Computed values

Calculations on SiGe (R3m) ((112̄0)-plane biaxial strain: +1%) with DFT (PBEsol) yield a mean electron effective mass of 0.27 electron masses.